Calculated properties

Formula & System & Method & Remark & Result \\
\hline
amorphous In-Ga oxide (In:Ga = 1:1) & Ga atom (bonded to 4 O; 2.81 Å from the defect) at an O vacancy (charge +2; the missing O was bonded to 3 In; nearest metals In at 2.7 Å, In at 2.7 Å, Ga at 2.8 Å, In at 2.9 Å and In at 3.2 Å) & r²SCAN & such values missed their lab check; a learned potential made the glass & ⁷¹Ga quadrupolar coupling constant C_Q -16.5 MHz; quadrupolar asymmetry parameter η$_Q$ 0.88 \\
amorphous In-Ga-Zn oxide (In:Ga:Zn = 1:4:1) & Ga atom (bonded to 5 O at 1.87 to 2.00 Å), defect-free, quenched sample 6 & HSE06 on r²SCAN geometries & such values missed their lab check; a learned potential made the glass & ⁷¹Ga quadrupolar coupling constant C_Q 9.1 MHz \\
indium gallium oxide (amorphous, 3 In per 1 Ga) & Ga atom (bonded to 4 O at 1.82 to 1.92 Å), undefected host, quenched structure no. 5 & HSE06 on r²SCAN geometries & such values missed their lab check; a learned potential made the glass & ⁷¹Ga quadrupolar coupling constant C_Q 22.4 MHz \\
gallium zinc oxide (amorphous, 5 Ga per 1 Zn) & Ga atom (with a share of the trapped electrons; neighbours O at 1.91, 1.91 and 1.92 Å; nearest metal Zn at 2.48 Å; 1.78 Å from the defect) at an O vacancy holding one H (charge -1; as H on metal; the missing O was bonded to 2 Ga and 2 Zn; nearest metals Zn at 1.6 Å, Ga at 1.8 Å, Ga at 2.1 Å, Zn at 2.2 Å and Ga at 3.2 Å) & r²SCAN & such values missed their lab check; a learned potential made the glass; metals trap two of the electrons & ⁷¹Ga quadrupolar coupling constant C_Q -24.0 MHz; quadrupolar asymmetry parameter η$_Q$ 0.83 \\